DFT results

Within DFT (PBE), Mn₂Hf₂Ti₂Si₅ [No. 72] is found to have a V/N of 14.9 Å^3/atom.